Calculated properties

When CFe<sub>2</sub>LaSi<sub>2</sub>Y [Cm] is calculated with OFR2, the calculated band gap is 0.00 eV.

When Be<sub>2</sub>BiP<sub>2</sub>SbSn<sub>2</sub> [P1] is calculated with HSE06, the calculated band gap is 0.50 eV.

When CuIn<sub>4</sub>Pd<sub>5</sub> (110) [P4/mmm] (4.5 Å film) is calculated with HSE06, the calculated band gap is 0.00 eV.

When a film with its surfaces parallel to the (100) planes of GeZr<sub>2</sub> (about 10 Å thick) is calculated with HISS, the calculated band gap is 0.00 eV.

We ran r²SCAN on a film with its surfaces parallel to the (0001) planes of Mg<sub>2</sub>Pd<sub>4</sub>Sc<sub>3</sub> (about 9 Å thick (on the ordered crystal's own axes), with Y for the outermost Sc) and found that its calculated band gap is 0.00 eV.

We ran HISS on Cu<sub>3</sub>Eu<sub>2</sub>Ga<sub>4</sub>Zn [Cm] and found that its calculated band gap is 0.00 eV.

We ran r²SCAN+SOC on Hf5ScRu4Ga2 [I4/mmm] and found that its calculated band gap is 0.00 eV.

When AlCu<sub>3</sub>Nb<sub>2</sub> (10-10) [P6<sub>3</sub>/mmc] (8.5 Å film) is calculated with HSE06, the calculated band gap is 0.00 eV.